Calculated properties

Li$_3$SrTa$_4$O$_{12}$ (Im$\bar{3}$, no. 204) by r2SCAN+D3(BJ)-ATM -> DOS within ~0.4 eV of E$_F$ 0.139 states/eV per atom
TaNb$_2$WS$_8$ (Imm2, no. 44), neutral sulfur monovacancy (V$_{\mathrm{S}}$) (site 1 of 4), 24-atom cell by optB88-vdW (remark: doubtful: the cells may differ in a second way, such as a distortion that only some of them made, so their differences needn't come from the stated change) -> DOS within ~0.4 eV of E$_F$ 0.519 states/eV per atom
Ti$_4$N$_5$ (I4/m, no. 87), vanadium dopant on a titanium site, 1 in 16 by r2SCAN+SOC -> DOS within ~0.4 eV of E$_F$ 0.256 states/eV per atom
LaYAgAl (F-43m), neutral Ag-on-Al antisite, 32-atom cell by r2SCAN -> DOS within ~0.4 eV of E$_F$ 0.804 states/eV per atom
YRu$_4$As$_{12}$ (Im$\bar{3}$, no. 204) by r2SCAN -> DOS within ~0.4 eV of E$_F$ 0.391 states/eV per atom
ZrTa$_5$Mo$_6$ (C2/m, no. 12), neutral antisite zirconium on the tantalum sublattice (Zr$_{\mathrm{Ta}}$) (site 1 of 3), 24-atom cell by r2SCAN -> DOS within ~0.4 eV of E$_F$ 0.973 states/eV per atom
BaRh2GaAs (I4mm), Al substituting for Ga, 1 in 5 by r2SCAN+SOC -> DOS within ~0.4 eV of E$_F$ 0.324 states/eV per atom
TaNbW$_2$C$_3$ (R3m, no. 160) by r2SCAN+SOC -> DOS within ~0.4 eV of E$_F$ 0.432 states/eV per atom